Computed values

[r²SCAN with spin–orbit coupling] tetragonal thallium monoselenide, holes (remark: The undoped crystal's own electrons and holes change the coefficient by 10 μV/K or more up to 10¹⁸ per cm³ at 300 K, up to 10¹⁹ at 600 K and up to 10²⁰ at 900 K, and the second set's often at heavier doping and lower temperature too. Those values, of which some even have their sign reversed, hang on the gap, and on giving electrons and holes the same relaxation time. r2SCAN usually makes a gap too narrow. HSE06 gives these bands a gap of 0.44 eV): peak thermoelectric power factor per relaxation time at 300 K = 3.0 ×10¹⁰ W/(m K² s), peak thermoelectric power factor per relaxation time at 600 K = 7.2 ×10¹⁰ W/(m K² s), peak thermoelectric power factor per relaxation time at 900 K = 11 ×10¹⁰ W/(m K² s)
[r²SCAN with spin–orbit coupling] AlRhF6 (R-3), holes (remark: The holes are so heavy that they may hop rather than move in bands, which the calculation assumes): peak thermoelectric power factor per relaxation time at 300 K = 7.0 ×10¹⁰ W/(m K² s), peak thermoelectric power factor per relaxation time at 600 K = 4.8 ×10¹⁰ W/(m K² s), peak thermoelectric power factor per relaxation time at 900 K = 4.0 ×10¹⁰ W/(m K² s)
[r²SCAN with spin–orbit coupling] K2NiF4-type Sr2ZrO4, holes: peak thermoelectric power factor per relaxation time at 300 K = 15 ×10¹⁰ W/(m K² s), peak thermoelectric power factor per relaxation time at 600 K = 32 ×10¹⁰ W/(m K² s), peak thermoelectric power factor per relaxation time at 900 K = 40 ×10¹⁰ W/(m K² s)
[r²SCAN with spin–orbit coupling] Ag4TiSe4 (silver titanium selenide) (#121), conduction electrons (remark: The undoped crystal's own electrons and holes change the coefficient by 10 μV/K or more up to 10¹⁸ per cm³ at 900 K, and the second set's often at heavier doping and lower temperature too. Those values hang on the gap, and on giving electrons and holes the same relaxation time. r2SCAN usually makes a gap too narrow. HSE06 gives these bands a gap of 1.92 eV): peak thermoelectric power factor per relaxation time at 300 K = 7.0 ×10¹⁰ W/(m K² s), peak thermoelectric power factor per relaxation time at 600 K = 12 ×10¹⁰ W/(m K² s), peak thermoelectric power factor per relaxation time at 900 K = 15 ×10¹⁰ W/(m K² s)
[r²SCAN with spin–orbit coupling] Ca2ScTaO6 (P21/c), holes: peak thermoelectric power factor per relaxation time at 300 K = 13 ×10¹⁰ W/(m K² s), peak thermoelectric power factor per relaxation time at 600 K = 21 ×10¹⁰ W/(m K² s), peak thermoelectric power factor per relaxation time at 900 K = 25 ×10¹⁰ W/(m K² s)
[HSE06 with spin–orbit coupling] pyrochlore lutetium dititanate, conduction electrons: peak thermoelectric power factor per relaxation time at 300 K = 7.3 ×10¹⁰ W/(m K² s), peak thermoelectric power factor per relaxation time at 600 K = 22 ×10¹⁰ W/(m K² s), peak thermoelectric power factor per relaxation time at 900 K = 33 ×10¹⁰ W/(m K² s)
[r²SCAN with spin–orbit coupling] CaCuSb (P63/mmc), electrons (remark: The undoped crystal's own electrons and holes change the coefficient by 10 μV/K or more up to 10²⁰ per cm³ at 300 K, up to 10²¹ at 600 K and up to 10²¹ at 900 K, and the second set's often at heavier doping and lower temperature too. Those values hang on the overlap, and on giving electrons and holes the same relaxation time. r2SCAN can close a real gap. HSE06 gives these bands a gap of 0.11 eV): peak thermoelectric power factor per relaxation time at 300 K = 35 ×10¹⁰ W/(m K² s), peak thermoelectric power factor per relaxation time at 600 K = 87 ×10¹⁰ W/(m K² s), peak thermoelectric power factor per relaxation time at 900 K = 120 ×10¹⁰ W/(m K² s)
[r²SCAN with spin–orbit coupling] rock-salt calcium monoselenide, conduction electrons: peak thermoelectric power factor per relaxation time at 300 K = 11 ×10¹⁰ W/(m K² s), peak thermoelectric power factor per relaxation time at 600 K = 30 ×10¹⁰ W/(m K² s), peak thermoelectric power factor per relaxation time at 900 K = 53 ×10¹⁰ W/(m K² s)